Simulation summary

Formula, Case, Theory, Remark, Hole barrier from the Fermi level to the oxide's VBM [eV]
TiN(001)/a-HfO2/TiN(001) stack with 5.2 additional O atoms per nm², heterointerface 2, LAK, one small model of the interface; the same calculation in HSE06 failed its lab check on electron barriers, 1.92
stack of monoclinic HfO2(001) between Ti3AlC(001) electrodes, heterointerface 1, LAK, one small model of the interface; the same calculation in HSE06 failed its lab check on electron barriers, 4.11
amorphous Al2O3 layer between TiN(001) electrodes, heterointerface 2, r2SCAN, one small model of the interface; the same calculation in HSE06 failed its lab check on electron barriers, 3.60
stack of monoclinic HfO2(010) between W(110) electrodes, heterointerface 2, PBEsol, one small model of the interface; the same calculation in HSE06 failed its lab check on electron barriers, 2.80
amorphous HfO2 layer between TaN(001) electrodes, heterointerface 1, LAK, one small model of the interface; the same calculation in HSE06 failed its lab check on electron barriers, 3.64